HSE06 run on cadmium metagermanate ilmenite (011̄2) (R3̄), top layer O, then CdO, from the bulk band edges finished: electron affinity (EA) = 4.34 eV